Simulation summary

Compound; Symmetry; Theory; Remark; Energy of formation [eV/atom]
In2Ga3N5; Imm2; PET-OMat-S (machine-learned potential); -; -0.25
CCr3NV; Imm2; PBEsol; -; -0.37
BiSe4Tl2Y; P2/m; LDA; doubtful: it includes the strain energy of another functional's geometry; -0.85
Hf2SSe5Sn; Cm; rVV10; -; -0.96
AlCuLaSi2; I4mm; r2SCAN+D3(BJ)-ATM; -; -0.47
OZr2; P-31m; r2SCAN+D3(BJ); -; -2.04
AsCl6K2Tl; R3; LDA; doubtful: it includes the strain energy of another functional's geometry; -1.39
Au2CdSiSeS2Te; Cm; HSE06; -; -0.30
SiZn2; Fm-3m; MS-B86bl; -; 0.19
AsBa4P; P4/mmm; r2SCAN+SOC; -; -1.07
SrGaH5; F-43m; PBEsol; -; -0.24
GeLa2Pd3; R-3m; vdW-DF-cx; doubtful: it includes the strain energy of another functional's geometry; -0.82
CsScTe2; C2/c; PBEsol; -; -1.13
Al4CoRu2; R-3m; rev-vdW-DF2; -; -0.48
FeGaSn; F-43m; rSCAN; "not the ground state; doubtful"; 0.34
CuHfTaZr; I4/mmm; PBEsol; -; 0.06
WVSi2; P4mm; AM05; -; -0.46
BiInO8Ta2; P-1; r2SCAN; -; -2.50
Zn2GeSiSb4; I-4; SCAN; doubtful: it includes the strain energy of another functional's geometry; 0.02
B3CNb3Ta; Cm; HSE06; -; -0.69
Al4Ba2Eu2Ga3In; I4mm; PET-OMat-S (machine-learned potential); -; -0.40
Al4As3In2P3; P3m1; LDA; doubtful: it includes the strain energy of another functional's geometry; -0.40
CSi3; Pmmn; RPA@r2SCAN; -; 0.13
Au2SbTe; Amm2; HSE06; -; 0.02
Cu5Sr; F-43m; HSE06; -; 0.05
WMoRuPt; Ama2; PBEsol; -; -0.02
O9PbSn4; C2; r2SCAN; -; -1.60
Ir2LiZr; P4/mmm; vdW-DF3-opt1; -; -0.58
Cr3IrPt2Zr6; Cmmm; MS1; doubtful: it includes the strain energy of another functional's geometry; -0.45
AgNbO4Rb2; I-42m; TM; -; -1.78
NaSSeY; R3m; TPSS; -; -1.89
Li3TaSSe3; R3m; PET-OMAD-S+D3(BJ) (machine-learned potential); doubtful: it relaxed to a cell whose proportions differ from the given one's by over 8%; -0.93